Calculated properties

Calculations on ordered Cd0.5Mg0.5CS3 (R-3) with PBEsol yield a calculated energy band gap of 0.81 eV.